lanthanum iron telluride La₂FeTe₄ [P2₁]; r²SCAN+rVV10; net magnetic moment 0.00 μB per atom
LiBe3BO5 [P21]; derived from r²SCAN and from diffusion Monte Carlo on cohesion (with LDA's fixed nodes); cohesive energy per volume by diffusion Monte Carlo 0.864 eV/Å³
indium tantalum nitride InTa₃N₆ [P-31m]; DFT-r2SCAN; formation energy -0.70 eV per atom
cesium samarium antimonide Cs₃SmSb₂ [P-43m]; r²SCAN+rVV10 (remark: 4f levels left out); computed band gap 0.23 eV
hafnium manganese antimonide Hf₄MnSb₂ [I4/mcm]; DFT-r2SCAN; density 10.84 g/cm³; energy above competing phases 13 meV/atom; cohesive energy 5.29 eV/atom; states at Fermi level 0.54 per eV per atom
nickel indium antimonide NiIn₂Sb₃ [Amm2]; r²SCAN+rVV10; computed band gap 0.00 eV
copper(II) orthoarsenate [P-1]; r²SCAN+rVV10; largest atomic moment 0.69 μB; magnetisation 0.00 T; lead of parallel spins over the best other order -20.1 meV per magnetic atom
MoMn2GeC [Cmcm]; DFT-r2SCAN; formation energy -0.10 eV per atom
lanthanum bismuth zinc oxide LaBiZnO₄ [P4/nmm]; r²SCAN+rVV10; volume 16.3 Å³ per atom
V-Co-Rh-Ga compound V₂Co₃RhGa₂ [Pn-3m], (110) slab; DFT-r2SCAN; surface energy 2.20 J/m²
barium bismuth cobalt oxide Ba₂BiCoO₅ [P-1]; r²SCAN+U; net magnetic moment 0.00 μB per atom
Na₂Ni₂(SO₄)₃ [C2/c]; r²SCAN+U; volume 11.9 Å³ per atom
V2GaC [P63/mmc]; r²SCAN+DMFT at 600 K with a fixed double counting, paramagnetic; paramagnet's gap by DMFT 0.0 eV; mass enhancement by DMFT 1.21; electronic heat capacity coefficient γ by DMFT, per formula unit 6.2 mJ/(mol K²); largest instantaneous local moment along one axis by DMFT 1.77 μB; paramagnet's largest lasting local moment along one axis by DMFT 0.15 μB
magnesium vanadium oxide Mg₃VO₄ [P2/c]; DFT-r2SCAN; formation energy -2.79 eV per atom
lithium protactinium uranium oxide LiPaUO₆ [C2/c]; DFT-r2SCAN; electronic permittivity by r2SCAN 5.72
K2SrTc2O5F2 [I4/mmm], (001) surface; DFT-r2SCAN; surface energy 0.18 J/m²
Be4NiO5 [Pca21]; r²SCAN+U; volume 7.5 Å³ per atom
magnesium boronitride [P6₃/mmc]; DFT-r2SCAN; shear modulus 41 GPa; Young's modulus 110 GPa
Mo-Al compound MoAl₁₂ [Im-3], (100) slab; DFT-r2SCAN; surface energy 1.26 J/m²
SrLaTiMoO₆ [Pmmm]; DFT-r2SCAN; net magnetic moment 0.00 μB per atom
Sc3B4C [Cm]; DFT-r2SCAN; volume 10.7 Å³ per atom
tungsten molybdenum nitride WMo₂N [Pmma]; DFT-r2SCAN; density 12.38 g/cm³; energy above competing phases 86 meV/atom; cohesive energy 6.19 eV/atom; states at Fermi level 0.54 per eV per atom
Cr₂SiBi [P4/nmm]; r²SCAN+rVV10; formation energy 0.09 eV per atom
Be2CO4 [I-42d]; DFT-r2SCAN; bulk modulus 235 GPa
scandium nickel antimonide ScNiSb [F-43m]; DFT-r2SCAN; formation energy -0.39 eV per atom
magnesium titanium oxide MgTi₃O₄ [C2/m]; r²SCAN+U; density 4.46 g/cm³; energy above competing phases 81 meV/atom
lithium nickel nitride Li₇Ni₂N₃ [P-3m1], double counting: fixed, bands: r2scan, kelvin: 600; r²SCAN+DMFT at 600 K with a fixed double counting, paramagnetic; paramagnet's gap by DMFT 0.0 eV; paramagnet's largest lasting local moment along one axis by DMFT 0.53 μB; largest instantaneous local moment along one axis by DMFT 1.08 μB
Y-Fe compound YFe [Cmcm]; DFT-r2SCAN; shear modulus 33 GPa; Young's modulus 83 GPa
Ge₃MoN₃ [P-1]; DFT-r2SCAN; volume 14.4 Å³ per atom
barium rhenium oxide Ba₅Re₃O₁₁ [Immm]; DFT-HSE06; net magnetic moment 0.00 μB per atom
chromium germanide CrGe₄ [P-3m1]; DFT-r2SCAN; volume 21.0 Å³ per atom
Sc4InN5 [I4/m]; DFT-r2SCAN; density 5.21 g/cm³; energy above competing phases 59 meV/atom; cohesive energy 5.95 eV/atom